- Pb₃BrCl₅, two-dimensional crystal: HSE06 (remark: doubtful: it includes the strain energy of another functional's geometry) E_mix (reference: PbBr₂ and PbCl₂ sheets of the same type) 0.319 meV per atom